First-principles data

reaction Ir(C2H4)2(Cp)* → Ir(C2H4)(Cp)* + C2H4* on Ir(211) precovered with 4.4 CO per nm², cell cross-section 1.82 nm^2 by RPBE//rev-vdW-DF2 (remark: the barrier may be far too high, as the path may not begin at the reactant's lowest pose; any barrier to entering the layer is left out) → TS energy vs. gas-phase reactant 0.80 eV